How well do first-principles methods describe troilite FeS?

### Curie-Weiss temperature
| source | value | notes |
|---|---|---|
| measured | -917 K | - |
| measured | -1160 K | troilite, single crystal, Fe1-xS, x near 0 |
| r2SCAN | -49 K | calculated |